DFT results

Calculations on CF3 adsorbed on bare Rh(111) (coverage 1.01 per nm², intact) with r2SCAN+rVV10 (remark: this method missed its lab check) yield an adsorption energy, defined as E(adsorbate/surface) − E(surface) − E(free adsorbate) of -2.42 eV.

With vdW-DF2, we obtain for CF<sub>2</sub> adsorbed on the clean NiSi(010) surface, indexed in the Pnma setting with b shortest (adsorbed without dissociation, 0.89/nm²) (remark: not checked against measurements; the thin slab distorts; the surface is metastable, as it has a lower form; at best metastable, as a reacted form is lower in r2SCAN+rVV10; a bond of the surface opens) an adsorption energy, defined as E(adsorbate/surface) − E(surface) − E(free adsorbate) of -2.20 eV.

Calculations on aniline adsorbed on GaN(0001), with NH2 on three in four of the top Ga atoms and NH3 on the rest (adsorbed without dissociation, 0.95/nm²) with HSE06-D3//r2SCAN+rVV10 (remark: not checked against measurements; the slab has an unscreened polarization field) yield an adsorption energy, defined as E(adsorbate/surface) − E(surface) − E(free adsorbate) of -0.66 eV.

With ωB97M-V//r2SCAN+rVV10, we obtain for SiMe3(NHSiMe3) adsorbed on amorphous SiO2 with 4.1 OH per nm² (adsorbed without dissociation, 0.69/nm²) (remark: the same calculation in r2SCAN+rVV10 missed its lab check; one small patch, and a learned potential made the glass; the surface is metastable, as it has a lower form) an adsorption energy, defined as E(adsorbate/surface) − E(surface) − E(free adsorbate) of -0.99 eV.

With RPBE//rev-vdW-DF2, we obtain for O-precovered Ru(0001) (11.8 O per nm²) with adsorbed N<sub>2</sub> (cell cross-section 1.02 nm^2) (remark: the same calculation in rev-vdW-DF2 missed its lab check on clean surfaces) an energy of adsorption (negative = exothermic) of 0.25 eV and a ΔΔE_ads vs. clean surface (positive = weaker binding) of 0.55 eV.

With rev-vdW-DF2, we obtain for C<sub>2</sub>H<sub>5</sub>-precovered Mo(110) (3.6 C<sub>2</sub>H<sub>5</sub> per nm²) with adsorbed Zn(C<sub>2</sub>H<sub>5</sub>)<sub>2</sub> (cell cross-section 1.12 nm^2) (remark: this method missed its lab check on clean surfaces; the layer rearranges into a higher form than its reference, and a lower one may exist; an adsorbed state may be short-lived) an energy of adsorption (negative = exothermic) of -1.20 eV.

Calculations on octafluorocyclobutane adsorbed on Si(111), with one H on each top Si atom (adsorbed without dissociation, 0.87/nm²) with HSE06-D3//r2SCAN+rVV10 (remark: not checked against measurements) yield an adsorption energy, defined as E(adsorbate/surface) − E(surface) − E(free adsorbate) of -0.22 eV.

Calculations on cyclo[CH(CH2CH3)CH2CH2CH2CH2] adsorbed on Ir(111) with rev-vdW-DF2 (remark: this method missed its lab check) yield an energy of adsorption (negative = exothermic) of -0.87 eV and a ΔE<sub>form</sub> (ref. CH<sub>4</sub>(g) and H<sub>2</sub>(g)) of 3.76 eV.

Calculations on CH<sub>3</sub>CH<sub>2</sub>CH<sub>2</sub>CH<sub>3</sub> bound to the Si-terminated (210) face of TiSi (unit cell with b < c < a) with optB88-vdW//rev-vdW-DF2 (remark: the same calculation in rev-vdW-DF2 missed its lab check) yield an energy of adsorption (negative = exothermic) of -0.56 eV and a ΔE<sub>form</sub> (ref. CH<sub>4</sub>(g) and H<sub>2</sub>(g)) of 1.39 eV.

With ωB97M-V//r2SCAN+rVV10, we obtain for AsH<sub>3</sub> adsorbed on germanium (100)-(2×1) terminated with one Cl per dimer atom (adsorbed without dissociation, 0.78/nm²) (remark: not checked against measurements) an adsorption energy, defined as E(adsorbate/surface) − E(surface) − E(free adsorbate) of -0.17 eV.

With rev-vdW-DF2, we obtain for HCl adsorbed on bare Al(111) (coverage 0.91 per nm², intact) (remark: the same calculation in r2SCAN+rVV10 missed its lab check; at best metastable, as a reacted form is lower in r2SCAN+rVV10) an adsorption energy, defined as E(adsorbate/surface) − E(surface) − E(free adsorbate) of -0.19 eV.

Calculations on Al(CH3CH(CH2)CH3)3 adsorbed on Al-terminated θ-CuAl2(001) with r2SCAN+rVV10//rev-vdW-DF2 (remark: the same calculation in rev-vdW-DF2 missed its lab check; some starts fell apart, so it may be short-lived) yield an energy of adsorption (negative = exothermic) of -1.38 eV and a ΔE<sub>f</sub> (vs. Al(s), CH<sub>4</sub>(g), H<sub>2</sub>(g)) of 7.38 eV.

With rev-vdW-DF2, we obtain for adsorbed CO on bare Ni(111) (adsorbed without dissociation, 1.20/nm²) (remark: the same calculation in r2SCAN+rVV10 missed its lab check) an adsorption energy, defined as E(adsorbate/surface) − E(surface) − E(free adsorbate) of -2.01 eV.

With r2SCAN+rVV10, we obtain for adsorbed TiCl<sub>4</sub> on hydroxylated anatase-TiO<sub>2</sub>(001), 4.7 terminal OH/nm² (adsorbed without dissociation, 0.78/nm²) (remark: not checked against measurements; the real surface's reconstruction is left out; a bond of the surface opens) an adsorption energy, defined as E(adsorbate/surface) − E(surface) − E(free adsorbate) of -1.51 eV.

Calculations on PF<sub>3</sub> on CsCl-type RuSi(110) terminated by both Ru and Si with r2SCAN+rVV10//rev-vdW-DF2 (remark: the same calculation in rev-vdW-DF2 missed its lab check) yield an energy of adsorption (negative = exothermic) of -1.89 eV and a formation energy relative to HF(g), PH<sub>3</sub>(g) and H<sub>2</sub>(g) of -3.28 eV.

With rev-vdW-DF2//r2SCAN+rVV10, we obtain for SiMe3(NMe2) adsorbed on hydroxylated monoclinic ZrO2(-111), with 4.5 bridging OH per nm² (adsorbed without dissociation, 0.75/nm²) (remark: not checked against measurements; a bond of the surface opens) an adsorption energy, defined as E(adsorbate/surface) − E(surface) − E(free adsorbate) of -0.76 eV.

With HSE06-D3//r2SCAN+rVV10, we obtain for Co(EtCp)2 adsorbed on hydroxylated α-Al2O3(0001), with 15.3 bridging OH per nm² (coverage 0.73 per nm², intact) (remark: not checked against measurements) an adsorption energy, defined as E(adsorbate/surface) − E(surface) − E(free adsorbate) of -1.09 eV.

With r2SCAN+rVV10, we obtain for SiMe3(NMe2) adsorbed on bare TiN(111), ending in Ti (adsorbed without dissociation, 1.08/nm²) (remark: this method missed its lab check; the slab's magnetism is unchecked; the slab's magnetism is probably much exaggerated; at best metastable, as a reacted form is lower in r2SCAN+rVV10) an adsorption energy, defined as E(adsorbate/surface) − E(surface) − E(free adsorbate) of -1.13 eV.

With r2SCAN+rVV10//rev-vdW-DF2, we obtain for Ti(N(CH3)2)4 adsorbed on Si-terminated C54-TiSi2(111) precovered with 17.6 Ti per nm² (cell cross-section 1.82 nm^2) (remark: the same calculation in rev-vdW-DF2 missed its lab check on clean surfaces; the program warned about an electronic state) an energy of adsorption (negative = exothermic) of -3.59 eV.

With optB88-vdW//rev-vdW-DF2, we obtain for C2H4 adsorbed on Co/Si-terminated CoSi(100) (remark: the same calculation in rev-vdW-DF2 missed its lab check) an energy of adsorption (negative = exothermic) of -1.27 eV and a ΔE<sub>form</sub> (ref. CH<sub>4</sub>(g) and H<sub>2</sub>(g)) of 1.05 eV.

With RPA+rSE@PBEsol//r2SCAN+rVV10, we obtain for Mo(CO)6 adsorbed on hydroxylated monoclinic HfO2(-111), with 2.3 terminal OH and 2.3 bridging OH per nm² (coverage 0.76 per nm², intact) (remark: not checked against measurements; a bond of the surface opens) an adsorption energy, defined as E(adsorbate/surface) − E(surface) − E(free adsorbate) of -1.01 eV.

Calculations on cyclo[CH(CH<sub>2</sub>CH<sub>3</sub>)CH<sub>2</sub>CH<sub>2</sub>CH<sub>2</sub>CH<sub>2</sub>] adsorbate on the Si-terminated (111) surface of CoSi<sub>2</sub> with rev-vdW-DF2 (remark: this method missed its lab check) yield an energy of adsorption (negative = exothermic) of -0.54 eV and a ΔE<sub>form</sub> (ref. CH<sub>4</sub>(g) and H<sub>2</sub>(g)) of 4.09 eV.

With optB88-vdW//rev-vdW-DF2, we obtain for the MoO<sub>2</sub>Cl<sub>2</sub>/MoSi<sub>2</sub>(112) adsorption system (tetragonal phase, Si-terminated, 16.9 Si/nm² preadsorbed) (cell cross-section 1.24 nm^2) (remark: the same calculation in rev-vdW-DF2 missed its lab check on clean surfaces; the surface itself rearranges; the layer rearranges into a lower form than its reference; the layer has a lower arrangement that the search missed) an energy of adsorption (negative = exothermic) of -2.49 eV.

Calculations on atomic N adsorbed on β-Si3N4(0001) with 6.0 OH and 6.0 NH per nm² (coverage 0.67 per nm²) with r2SCAN+rVV10 (remark: not checked against measurements; the surface is metastable, as it has a lower form; a bond of the surface opens) yield an adsorption energy, defined as E(adsorbate/surface) − E(surface) − E(free adsorbate) of -1.30 eV and an adsorption energy relative to ½ N<sub>2</sub> of 3.50 eV.

Calculations on W(CO)6 adsorbed on fluorinated wurtzite ZnO(10-10), with 11.9 F per nm² (coverage 0.75 per nm², intact) with ωB97M-V//r2SCAN+rVV10 (remark: not checked against measurements; the surface is metastable, as it has a lower form) yield an adsorption energy, defined as E(adsorbate/surface) − E(surface) − E(free adsorbate) of -0.75 eV.

Calculations on Al(N(CH3)2)F2 adsorbed on Al-terminated RuAl(100) with r2SCAN+rVV10//rev-vdW-DF2 (remark: the same calculation in rev-vdW-DF2 missed its lab check) yield an energy of adsorption (negative = exothermic) of -3.24 eV and a formation energy (reference states: Al(s), CH<sub>4</sub>(g), NH<sub>3</sub>(g), HF(g), H<sub>2</sub>(g)) of -4.03 eV.

With rev-vdW-DF2, we obtain for Ni(PF<sub>3</sub>)<sub>4</sub> on the Al-precovered (12.2 atoms nm⁻²), Al/Ni-terminated NiAl(110) surface (cell cross-section 1.64 nm^2) (remark: this method missed its lab check on clean surfaces) an energy of adsorption (negative = exothermic) of -0.48 eV and a ΔΔE_ads vs. clean surface (positive = weaker binding) of -0.03 eV.

Calculations on AlMe3 adsorbed on hydroxylated tetragonal SrTiO3(001), SrO-ended, with 3.3 OH that bridge two Sr and 3.3 lattice OH per nm² (adsorbed without dissociation, 0.83/nm²) with RPBE-D3//r2SCAN+rVV10 (remark: not checked against measurements; the real surface's reconstruction is left out; counts from the monomer, though the vapour can be largely dimers; the surface is metastable, as it has a lower form; a bond of the surface opens) yield an adsorption energy, defined as E(adsorbate/surface) − E(surface) − E(free adsorbate) of -2.17 eV.

With r2SCAN+rVV10, we obtain for SiMe2Cl2 adsorbed on Si0.5Ge0.5(100)-(2×1), with one H on each dimer atom (adsorbed without dissociation, 0.82/nm²) (remark: not checked against measurements; one random arrangement of the alloy) an adsorption energy, defined as E(adsorbate/surface) − E(surface) − E(free adsorbate) of -0.33 eV.

With HSE06-D3//r2SCAN+rVV10, we obtain for NH3 adsorbed on bare diamond(100), with symmetric dimers (2×1) (coverage 0.99 per nm², intact) (remark: the same calculation in r2SCAN+rVV10 missed its lab check) an adsorption energy, defined as E(adsorbate/surface) − E(surface) − E(free adsorbate) of -0.94 eV.

With r2SCAN+rVV10//rev-vdW-DF2, we obtain for atomic I adsorbed on Si-terminated PtSi(011) (axes b < a < c) precovered with 3.8 CH2CHCH2 per nm² (cell cross-section 1.58 nm^2) (remark: the same calculation in rev-vdW-DF2 missed its lab check on clean surfaces) an energy of adsorption (negative = exothermic) of -2.51 eV and a ΔΔE_ads vs. clean surface (positive = weaker binding) of 0.37 eV.

Calculations on Hacac adsorbed on Si-terminated IrSi(011) (axes b < a < c) (Hacac: acetylacetone (enol)) with r2SCAN+rVV10//rev-vdW-DF2 (remark: the same calculation in rev-vdW-DF2 missed its lab check) yield an energy of adsorption (negative = exothermic) of -2.14 eV and a formation energy relative to CH<sub>4</sub>(g), H<sub>2</sub>O(g) and H<sub>2</sub>(g) of 3.88 eV.